Simulation summary

1. Sb_4 cluster on the clean TiN(100) surface, unreacted with the surface: RPBE (remark: the same calculation in r2SCAN+rVV10 missed its lab check) energy of the heaped or upright form less the flat-lying form 0.55 eV
2. a 4-atom W cluster on Cu(111), unreacted with the surface: r²SCAN+rVV10 (remark: this method missed its lab check; rests on an intact structure that is metastable against reacting with the surface) energy of the heaped or upright form less the flat-lying form 0.85 eV
3. 6-atom iridium cluster supported on bare β-Si3N4(0001), unreacted with the surface: rev-vdW-DF2 (remark: the same calculation in r2SCAN+rVV10 missed its lab check; the surface is metastable, as it has a lower form) energy of the heaped or upright form less the flat-lying form 0.01 eV
4. cluster of 4 Pt atoms on Ru(0001), unreacted with the surface: PBEsol (remark: the same calculation in r2SCAN+rVV10 missed its lab check; a larger cell may hold a lower, longer shape) energy of the heaped or upright form less the flat-lying form 1.14 eV
5. cluster of 5 Au atoms on Ir(111), unreacted with the surface: PBEsol (remark: the same calculation in r2SCAN+rVV10 missed its lab check) energy of the heaped or upright form less the flat-lying form 0.32 eV
6. Ru_6 supported on single-layer h-BN, unreacted with the surface: PBEsol (remark: the same calculation in r2SCAN+rVV10 missed its lab check) energy of the heaped or upright form less the flat-lying form -3.22 eV
7. a 4-atom Mn cluster on monolayer MoS2, unreacted with the surface: rev-vdW-DF2 (remark: the same calculation in r2SCAN+rVV10 missed its lab check; rests on an intact structure that is metastable against reacting with the surface; its magnetic state differs between methods) energy of the heaped or upright form less the flat-lying form -0.69 eV
8. In_3 cluster on the clean GaN(10-10) surface, unreacted with the surface: rev-vdW-DF2 (remark: the same calculation in r2SCAN+rVV10 missed its lab check) energy of the heaped or upright form less the flat-lying form 1.05 eV
9. W_4/ML-WSe2 (ML = monolayer), unreacted with the surface: PBEsol (remark: the same calculation in r2SCAN+rVV10 missed its lab check) energy of the heaped or upright form less the flat-lying form -1.16 eV
10. α-Al2O3(0001)-supported Pt_6 cluster (bare support), unreacted with the surface: HSE06+D3(BJ)//r²SCAN+rVV10 (remark: the same calculation in r2SCAN+rVV10 missed its lab check; the flat form may be barely stable, or a saddle; the flat form isn't level) energy of the heaped or upright form less the flat-lying form 0.11 eV
11. gold cluster (n = 2) on a bare WC(0001) substrate with an tungsten-terminated surface, unreacted with the surface: r²SCAN+rVV10 (remark: this method missed its lab check) energy of the heaped or upright form less the flat-lying form 1.91 eV
12. Al_4 on the (101) surface of α-cristobalite SiO2 bearing 4.9 F atoms per nm², unreacted with the surface: HSE06+D3(BJ)//r²SCAN+rVV10 (remark: the same calculation in r2SCAN+rVV10 missed its lab check; rests on an intact structure that is metastable against reacting with the surface) energy of the heaped or upright form less the flat-lying form 0.06 eV
13. a 5-atom Al cluster on Ti(0001), unreacted with the surface: PBEsol (remark: the same calculation in r2SCAN+rVV10 missed its lab check; a larger cell may hold a lower, longer shape; the program warned about an electronic state; the slab's magnetism may be an artefact) energy of the heaped or upright form less the flat-lying form 1.37 eV
14. m-HfO2(-111)-supported Ir_6 cluster (bare support), unreacted with the surface: rev-vdW-DF2 (remark: the same calculation in r2SCAN+rVV10 missed its lab check; rests on an intact structure that is metastable against reacting with the surface) energy of the heaped or upright form less the flat-lying form 0.28 eV
15. cluster of 4 Rh atoms on Mo(110), unreacted with the surface: RPBE (remark: the same calculation in r2SCAN+rVV10 missed its lab check) energy of the heaped or upright form less the flat-lying form 2.68 eV
16. a 4-atom Ni cluster on bare NiAl(110), unreacted with the surface: r²SCAN+rVV10 (remark: this method missed its lab check; a larger cell may hold a lower, longer shape) energy of the heaped or upright form less the flat-lying form 0.65 eV